First-principles data

crystal & case & theory & remark & result \\
\hline
antiparallel bilayer of MgCl2 on HfS2 with its upper layer shifted 1/6 of the cell's long diagonal from AbC CbA stacking & site labels read bottom to top with capitals for anions, layers strained to one common lattice, AbC AcB stacking at 1/3 & r²SCAN+rVV10 & not checked against measurements & total energy relative to the AbC AcB stacking 35.23 meV per unit cell; distance from the top atomic plane of the lower layer to the bottom atomic plane of the upper layer 3.436 Å; electrostatic potential step Δφ across the slab (vacuum above minus below) 81.5 mV \\
bilayer of BiTeBr (Br-Bi-Te from the bottom) on BiTeBr (Te-Bi-Br from the bottom) midway between AbC AcB and AbC BaC stacking & bottom-up stacking notation, uppercase anions & DFT (LDA) & not checked against measurements & total energy relative to the AbC AcB stacking 19.29 meV per unit cell; distance from the top atomic plane of the lower layer to the bottom atomic plane of the upper layer 2.943 Å \\